Relaxed structures from a DFT study of these cases:
- H2O adsorbed on a full inhibitor layer of trimethoxy(propyl)silane (bound by Si(nPr)(OMe)3 → SiC5H13O2* + CH3O*; 1.3 per nm²) on bare C54-TiSi2(001)
- the reaction C5H13O2Si* + H2O → C5H14O2Si + OH* at a full inhibitor layer of trimethoxy(propyl)silane (bound by Si(nPr)(OMe)3 → SiC5H13O2* + CH3O*; 1.3 per nm²) on bare C54-TiSi2(001)
- the reaction C5H13O2Si* + H2O → C5H14O3Si + H* at a full inhibitor layer of trimethoxy(propyl)silane (bound by Si(nPr)(OMe)3 → SiC5H13O2* + CH3O*; 1.3 per nm²) on bare C54-TiSi2(001)

They can include metastable forms and reference structures, such as a clean host or a free molecule. Learned potentials proposed many of the starting structures, and made any amorphous part.

A slab (C12H32O6Si66Ti32), relaxed in r2SCAN+rVV10 with the first 48 atoms held:
148
Lattice="12.5473 0 0 -1.763 12.492 0 0 0 27.5" pbc="T T F"
Si 4.962 0.254 6
Ti 2.242 0.781 6
Si 12.07 1.307 6
Si 9.447 1.816 6
Ti 6.727 2.342 6
Si 4.008 2.869 6
Si 1.384 3.377 6
Ti 11.212 3.904 6
Si 8.493 4.43 6
Si 5.869 4.939 6
Ti 3.15 5.465 6
Si 0.43 5.992 6
Si 10.354 6.5 6
Ti 7.634 7.027 6
Si 4.915 7.553 6
Si 2.292 8.062 6
Ti -0.428 8.588 6
Si 9.4 9.115 6
Si 6.776 9.623 6
Ti 4.057 10.15 6
Si 1.338 10.676 6
Si -1.286 11.184 6
Ti 8.542 11.711 6
Si 5.822 12.238 6
Ti 0 0 8.127
Si 9.828 0.527 8.127
Si 7.204 1.035 8.127
Ti 4.485 1.562 8.127
Si 1.765 2.088 8.127
Si 11.689 2.596 8.127
Ti 8.97 3.123 8.127
Si 6.25 3.65 8.127
Si 3.627 4.158 8.127
Ti 0.907 4.684 8.127
Si 10.735 5.211 8.127
Si 8.112 5.719 8.127
Ti 5.392 6.246 8.127
Si 2.673 6.773 8.127
Si 0.049 7.281 8.127
Ti 9.877 7.808 8.127
Si 7.158 8.334 8.127
Si 4.534 8.842 8.127
Ti 1.815 9.369 8.127
Si -0.905 9.896 8.127
Si 9.019 10.404 8.127
Ti 6.299 10.931 8.127
Si 3.58 11.457 8.127
Si 0.956 11.965 8.127
Ti 2.722 3.128 10.249
Si 9.845 4.243 10.223
Ti -0.867 6.245 10.237
Si 0.925 8.304 10.242
Ti 8.109 9.38 10.234
Ti 6.275 -0.001 10.253
Si 3.544 0.547 10.335
Si 0.944 1.079 10.289
Si 8.076 2.057 10.261
Si 5.43 2.548 10.288
Si -0.027 3.667 10.313
Ti 7.157 4.698 10.293
Si 4.48 5.193 10.273
Si 1.857 5.676 10.296
Si 8.931 6.793 10.325
Si 6.318 7.34 10.274
Si 10.817 8.793 10.271
Si 5.361 9.926 10.319
Si 2.724 10.442 10.267
Ti 0.012 10.941 10.313
Si 9.88 11.412 10.251
Si 7.243 11.941 10.321
Ti 10.765 1.538 10.353
Ti 3.604 7.784 10.358
Si 10.267 3.109 12.23
Si 7.679 3.244 12.304
Si 6.589 6.13 12.313
Si 3.103 9.272 12.325
Si 0.528 9.451 12.304
Si 5.798 1.275 12.404
Ti 4.994 3.874 12.391
Si -0.389 4.987 12.396
Ti 1.331 7.005 12.407
Si 11.125 7.506 12.369
Si 8.517 8.145 12.417
Ti 10.394 10.093 12.384
Si 7.687 10.615 12.42
Si 5.057 11.264 12.435
Si -0.541 12.382 12.362
Si 11.219 0.023 12.475
Ti 8.566 0.825 12.523
Si 3.112 1.923 12.46
Ti 0.403 2.398 12.53
Si 2.282 4.351 12.46
Ti 5.867 8.648 12.533
Ti 9.351 5.48 12.612
Si 3.964 6.325 12.567
Ti 2.235 11.723 12.624
O 9.132 5.539 14.44
H 1.184 7.765 14.437
O 2.09 11.802 14.443
H 9.805 10.412 14.53
Si 10.982 0.837 14.594
O 9.328 1.242 14.611
O 12.018 2.199 14.577
O 5.474 8.285 14.602
Si 4.271 7.063 14.75
H 4.731 4.066 14.756
H 6.401 4.745 14.924
H -1.1 9.754 14.922
H 1.607 6.143 15.077
H 11.291 4.031 15.235
H 8.765 3.113 15.315
C 1.514 7.205 15.339
C 10.555 10.241 15.327
C 5.424 4.642 15.407
H 7.836 6.793 15.427
H -0.908 12.097 15.444
C 12.01 3.267 15.543
H 6.809 9.547 15.514
C 3.903 0.054 15.611
H 3.188 0.89 15.572
H 7.602 1.787 15.584
C 8.658 2.059 15.587
H 0.463 3.698 15.575
C 8.814 6.307 15.554
H 5.102 10.045 15.642
H 9.562 7.096 15.712
H 2.824 8.889 15.663
C 5.788 9.195 15.67
H 4.907 0.477 15.756
O 4.863 5.887 15.758
C 2.865 7.798 15.761
H -0.549 7 15.968
H 10.067 9.533 16.002
C 10.88 11.559 16.022
C 9.624 12.437 16.198
H 5.536 4.047 16.317
C 0.399 7.375 16.361
H 11.748 2.876 16.53
H 8.775 5.682 16.456
H 8.774 11.821 16.512
H 1.896 11.92 16.479
H 9.082 1.873 16.578
H 0.27 8.429 16.621
H 5.714 8.675 16.628
H 3.056 7.57 16.817
H 11.546 0.682 16.995
H -1.216 11.345 16.996
H 0.635 6.831 17.279

A slab (C7H20O4Si65Ti32), relaxed in r2SCAN+rVV10 with the first 48 atoms held:
128
Lattice="12.5473 0 0 -1.763 12.492 0 0 0 27.5" pbc="T T F"
Si 4.962 0.254 6
Ti 2.242 0.781 6
Si 12.07 1.307 6
Si 9.447 1.816 6
Ti 6.727 2.342 6
Si 4.008 2.869 6
Si 1.384 3.377 6
Ti 11.212 3.904 6
Si 8.493 4.43 6
Si 5.869 4.939 6
Ti 3.15 5.465 6
Si 0.43 5.992 6
Si 10.354 6.5 6
Ti 7.634 7.027 6
Si 4.915 7.553 6
Si 2.292 8.062 6
Ti -0.428 8.588 6
Si 9.4 9.115 6
Si 6.776 9.623 6
Ti 4.057 10.15 6
Si 1.338 10.676 6
Si -1.286 11.184 6
Ti 8.542 11.711 6
Si 5.822 12.238 6
Ti 0 0 8.127
Si 9.828 0.527 8.127
Si 7.204 1.035 8.127
Ti 4.485 1.562 8.127
Si 1.765 2.088 8.127
Si 11.689 2.596 8.127
Ti 8.97 3.123 8.127
Si 6.25 3.65 8.127
Si 3.627 4.158 8.127
Ti 0.907 4.684 8.127
Si 10.735 5.211 8.127
Si 8.112 5.719 8.127
Ti 5.392 6.246 8.127
Si 2.673 6.773 8.127
Si 0.049 7.281 8.127
Ti 9.877 7.808 8.127
Si 7.158 8.334 8.127
Si 4.534 8.842 8.127
Ti 1.815 9.369 8.127
Si -0.905 9.896 8.127
Si 9.019 10.404 8.127
Ti 6.299 10.931 8.127
Si 3.58 11.457 8.127
Si 0.956 11.965 8.127
Si 0.913 8.336 10.242
Si 10.796 8.839 10.248
Ti 8.11 9.368 10.22
Si 9.859 11.454 10.245
Si 3.543 0.543 10.334
Si 0.937 1.054 10.261
Ti 10.753 1.549 10.336
Si 8.07 2.068 10.257
Si 5.417 2.58 10.269
Ti 2.703 3.126 10.251
Si -0.034 3.652 10.266
Si 9.875 4.202 10.272
Ti 7.173 4.693 10.303
Si 4.48 5.203 10.279
Si 1.851 5.68 10.279
Ti -0.867 6.247 10.303
Si 8.93 6.789 10.316
Si 6.323 7.324 10.277
Si 5.366 9.897 10.303
Si 2.725 10.444 10.264
Ti 0.007 10.952 10.338
Si 7.239 11.916 10.308
Ti 4.517 12.487 10.292
Ti 3.59 7.786 10.352
Si 10.302 3.047 12.339
Si 7.702 3.23 12.331
Si 6.593 6.103 12.325
Si 11.077 7.656 12.342
Si 3.082 9.266 12.322
Si 0.492 9.446 12.341
Ti 8.596 0.806 12.435
Si 5.747 1.381 12.359
Ti 0.448 2.366 12.398
Ti 4.971 3.892 12.405
Si 2.308 4.389 12.448
Si -0.263 4.849 12.382
Ti 1.327 7.01 12.359
Si 8.503 8.144 12.415
Ti 10.319 10.145 12.361
Si 7.709 10.558 12.419
Si 5.128 11.151 12.41
Si -0.589 12.396 12.377
Si 11.103 0.099 12.451
Si 3.115 1.929 12.455
Ti 5.863 8.617 12.537
Ti 9.382 5.507 12.601
Si 3.968 6.381 12.564
Ti 2.249 11.727 12.609
H 10.106 0.622 13.682
O 9.243 5.662 14.402
O 2.101 11.827 14.41
H 1.231 7.234 14.559
O 5.507 8.269 14.599
H 4.595 4.125 14.78
Si 4.223 7.133 14.759
H 6.268 4.773 15.024
H 2.825 9.077 15.33
C 5.269 4.684 15.463
C 8.929 6.386 15.546
H 7.875 6.698 15.528
H 6.946 9.435 15.484
H 9.546 7.292 15.608
C 1.513 7.391 15.621
C 1.845 12.46 15.619
H 2.548 0.246 15.689
H 4.208 0.883 15.708
C 2.889 8.048 15.708
C 5.92 9.123 15.682
H 5.271 10 15.724
O 4.716 5.941 15.791
H 0.353 9.203 15.774
H 1.541 6.383 16.047
H -0.567 7.734 16.137
C 0.405 8.219 16.249
H 5.334 4.089 16.375
H 9.102 5.781 16.443
H 2.088 11.797 16.456
H 5.873 8.568 16.62
H 3.189 8.112 16.762
H 0.594 8.368 17.315

A molecule (C5H14O3Si), relaxed in r2SCAN+rVV10:
23
C5H14O3Si
Si -0.434 0.482 0.224
C -0.567 -1.982 -2.057
C 0.143 -2.171 -0.723
C -0.477 -1.359 0.422
H -1.63 -2.218 -1.971
H -0.491 -0.951 -2.407
H -0.14 -2.627 -2.826
H 0.131 -3.232 -0.456
H 1.197 -1.899 -0.837
H -1.522 -1.655 0.567
H 0.026 -1.592 1.366
C -0.851 2.472 1.963
O -0.669 1.084 1.725
H 0.012 3.051 1.62
H -1.746 2.842 1.455
H -0.967 2.619 3.036
C 2.213 0.891 0.277
O 0.98 1.028 -0.412
H 2.162 1.333 1.277
H 2.498 -0.161 0.378
H 2.983 1.406 -0.297
O -1.581 1.043 -0.801
H -1.27 1.595 -1.521
